Computed values

ordered Al$_{0.4}$In$_{0.6}$P$_{0.6}$Sb$_{0.4}$ in No. 8; DFT-PBE; electron effective mass m*: 0.06 mₑ
CdCl$_{2}$ in No. 115, freestanding sheet, 5 layers; r2SCAN+D3(BJ); electron effective mass m*: 0.40 mₑ
K5NaSb2O8 in P2; DFT-PBEsol; electron effective mass m*: 0.42 mₑ
3R-WS$_{2}$ in No. 160, freestanding sheet, 2 layers; DFT-PBE; electron effective mass m*: 0.30 mₑ